First-principles data

Calculations on C substituting for Si close to the interface between SiO2 and 4H-SiC(1-100) (1.3 Å into the amorphous SiO2 from interface 1, at a site bonded to 4 O) with HSE06 hybrid DFT (remark: one site in one model; one charge is only metastable; this method missed its lab check; includes rebonding) yield an ε_vert(+1 → 0) − E_VBM of 4H-SiC of 1.29 eV, a relaxation energy after the vertical transition from charge +1 to 0 of 1.66 eV and a mass-weighted displacement ΔQ between charge states +1 and 0 of 4.8 amu^½ Å.